Simulation summary

PET-OMat-S (machine-learned potential) gives Nb₂TiVO₈ in C2/m, monoclinic an isotropic shear modulus μ (Hill approximation) of 79.90 GPa, an aggregate Young's modulus Y (VRH) of 209.9 GPa, a Poisson's ratio (Voigt–Reuss–Hill average) of 0.313, a longitudinal wave speed c_L in a polycrystal of 7.725 km s⁻¹, a polycrystalline shear wave velocity of 4.027 km s⁻¹ and a θ_D from elastic constants of 592.8 K. MACE-MPA-0 (machine-learned potential) predicts that Sc₃GaAs₄ in P3m1, trigonal (remark: doubtful) has an isotropic shear modulus μ (Hill approximation) of 16.44 GPa, an aggregate Young's modulus Y (VRH) of 45.11 GPa and a Poisson's ratio (Voigt–Reuss–Hill average) of 0.371. PET-OMat-S (machine-learned potential) predicts that TaWCo₆ in P6̄m2, hexagonal has an isotropic shear modulus μ (Hill approximation) of 124.1 GPa, an aggregate Young's modulus Y (VRH) of 318.1 GPa, an elastic constant C11 of 423.4 GPa, an elastic constant C12 of 173.5 GPa, an elastic constant C13 of 135.8 GPa and an elastic constant C33 of 446.3 GPa. MACE-MPA-0 (machine-learned potential) gives Au₂SnBi in P6̄m2, hexagonal an isotropic shear modulus μ (Hill approximation) of 12.24 GPa, an aggregate Young's modulus Y (VRH) of 34.62 GPa, an elastic constant C11 of 81.19 GPa, an elastic constant C12 of 65.08 GPa, an elastic constant C13 of 56.64 GPa and an elastic constant C33 of 88.79 GPa. PET-OMAD-S+D3(BJ) (machine-learned potential) gives InGaAlAs₃ in Cm, monoclinic an isotropic shear modulus μ (Hill approximation) of 30.73 GPa, an aggregate Young's modulus Y (VRH) of 79.83 GPa, a Poisson's ratio (Voigt–Reuss–Hill average) of 0.299, an estimated Vickers hardness (empirical correlation) of 4.640 GPa, a longitudinal wave speed c_L in a polycrystal of 4.588 km s⁻¹ and a polycrystalline shear wave velocity of 2.458 km s⁻¹. PET-MAD-S 1.6 (machine-learned potential) predicts that Cu6S4SeTe in P3m1 has an isotropic shear modulus μ (Hill approximation) of 17.92 GPa, an aggregate Young's modulus Y (VRH) of 50.18 GPa, an elastic constant C11 of 105.8 GPa, an elastic constant C12 of 72.47 GPa, an elastic constant C13 of 68.81 GPa and an elastic constant C33 of 122.8 GPa. PBE gives diamond-cubic Ge in Fd-3m (at 8 GPa) an isotropic shear modulus μ (Hill approximation) of 51.90 GPa, an aggregate Young's modulus Y (VRH) of 131.7 GPa, an elastic constant C11 of 143.9 GPa, an elastic constant C12 of 70.81 GPa and an elastic constant C44 of 65.67 GPa. Measurements on Ge (Fd-3m) at ambient pressure find a shear modulus of 53.82 GPa (298 K, quasi-isotropic), a Young's modulus of 131.9 GPa (298 K) and a C44 of 66.8 GPa (single crystal, 293 K, high purity). Measurements on Ge (cubic, Fd-3m) at ambient pressure find a C11 of 128.9 GPa (single crystal). Measurements on Ge (diamond, Fd-3m) at ambient pressure find a C12 of 48.3 GPa (300 K). PET-OMat-S (machine-learned potential) predicts that NaCrMn₃O₈ in P1̄, triclinic has an isotropic shear modulus μ (Hill approximation) of 27.76 GPa, an aggregate Young's modulus Y (VRH) of 70.94 GPa, a Poisson's ratio (Voigt–Reuss–Hill average) of 0.278, a longitudinal wave speed c_L in a polycrystal of 5.036 km s⁻¹, a polycrystalline shear wave velocity of 2.794 km s⁻¹ and a θ_D from elastic constants of 391.9 K. PET-MAD-S 1.6 (machine-learned potential) predicts that Cd₂HgTe₃ in P3m1, trigonal has an isotropic shear modulus μ (Hill approximation) of 8.73 GPa, an aggregate Young's modulus Y (VRH) of 24.32 GPa, an elastic constant C11 of 54.47 GPa, an elastic constant C12 of 31.31 GPa, an elastic constant C13 of 26.96 GPa and an elastic constant C33 of 59.37 GPa. MACE-MPA-0 (machine-learned potential) gives RuTiV₂O₈ in Cm, monoclinic an isotropic shear modulus μ (Hill approximation) of 48.92 GPa and an aggregate Young's modulus Y (VRH) of 132.3 GPa. vdW-DF-cx predicts that ZrS₂ in P3̄m1, trigonal has an isotropic shear modulus μ (Hill approximation) of 29.86 GPa, an aggregate Young's modulus Y (VRH) of 72.11 GPa, an elastic constant C11 of 142.9 GPa, an elastic constant C12 of 28.52 GPa and an elastic constant C13 of 10.61 GPa. PBE predicts that LiCa4GaAs4 in Cm has an isotropic shear modulus μ (Hill approximation) of 26.24 GPa and an aggregate Young's modulus Y (VRH) of 65.23 GPa. PET-MAD-S 1.6 (machine-learned potential) gives ScBN2 in P4/mmm an isotropic shear modulus μ (Hill approximation) of 136.2 GPa, an aggregate Young's modulus Y (VRH) of 336.4 GPa, an elastic constant C11 of 463.4 GPa, an elastic constant C12 of 43.00 GPa, an elastic constant C13 of 130.9 GPa and an elastic constant C33 of 364.6 GPa. PBE predicts that zincblende SiGe has an isotropic shear modulus μ (Hill approximation) of 56.20 GPa, an aggregate Young's modulus Y (VRH) of 134.5 GPa, an elastic constant C11 of 130.6 GPa, an elastic constant C12 of 45.65 GPa and an elastic constant C44 of 67.80 GPa. CHGNet 0.3.0 (machine-learned potential) gives InGaAs₂ in P3m1, trigonal an isotropic shear modulus μ (Hill approximation) of 2.46 GPa, an aggregate Young's modulus Y (VRH) of 7.25 GPa, an elastic constant C11 of 47.17 GPa, an elastic constant C12 of 43.03 GPa, an elastic constant C13 of 36.64 GPa and an elastic constant C33 of 57.89 GPa. PBEsol gives ZnGeN₂ in R3m, rhombohedral an isotropic shear modulus μ (Hill approximation) of 77.83 GPa, an aggregate Young's modulus Y (VRH) of 201.4 GPa, an elastic constant C11 of 285.6 GPa, an elastic constant C12 of 120.6 GPa, an elastic constant C13 of 83.68 GPa and an elastic constant C33 of 317.7 GPa.